Calculated properties

Compound & Space group & System & Theory & Remark & ¹⁷⁷Hf A-tensor eigenvalue of smallest magnitude [MHz] & Hafnium-177 hyperfine interaction tensor eigenvalue with the middle absolute value [MHz] & Principal component of A(¹⁷⁷Hf) with the largest absolute value [MHz] \\
\hline
monoclinic HfO₂ & P2₁/c, no. 14 & point defect Be(Hf), charge -1, spin 1/2, about C1 symmetry, nucleus: Hf with 7 O at 2.02 to 2.34 Å, 2.11 Å from the atom with the most spin & hybrid DFT (HSE06) & this charge is never the stable one; the isotropic part lacks core polarization & -31.3 & -33.7 & -35.4 \\